AFQMC on cohesion (with the RPA's size correction) gives chalcopyrite zinc tin diarsenide a cohesive energy by AFQMC of 2.91 eV per atom and a share of the cohesive energy that comes from correlation of 55.8 %.